Simulation summary

KInGe4Se6S4 in C2221 | the study of doping limits (r²SCAN+rVV10, against HSE06's band edges) | n-type doping limit below the conduction band minimum: 1.01 eV
trigonal magnesium vanadium oxide Mg4V5O9 in P-31m | r2SCAN meta-GGA | volume per atom: 9.6 A^3/atom
monoclinic Pd5Hg intermetallic in Cm | r2SCAN meta-GGA | volume per atom: 15.8 A^3/atom
orthorhombic copper selenide Cu3Se2 in Imma | HSE06 hybrid DFT | theoretical band-gap energy: 0.00 eV